Calculated properties

compound & case & theory & remark & ¹⁷O C_Q [MHz] \\
\hline
indium gallium oxide (amorphous, 1 In per 1 Ga) & O atom (bonded to 3 In and 1 Ga at 1.83 to 2.58 Å), defect-free, melt-quenched sample 3 & HSE06 on r2SCAN geometries & such values missed their lab check; a learned potential made the glass & -3.34 \\